Crystal & Case & Functional & Remark & Smallest bonded Pd–Pd distance [Å] & Maximum Pd–Pd bond length [Å] & Pd–C bond length to the adsorbate [Å] & Pd–Mo bond length to the adsorbate [Å] \\
\hline
adsorbate-free Pd(111) & surface Pd atom (bonded to 9 Pd, and to C and Mo of the adsorbate; 0.1 Å above the adsorbate-free surface's top heavy atom) beside intact adsorbed Mo(CO)6, adsorbed at a surface density of 0.95 × 10¹⁴ per cm² & r2SCAN+rVV10 & at best metastable, as a reacted form is lower & 2.71 & 2.92 & 2.03 & 2.83 \\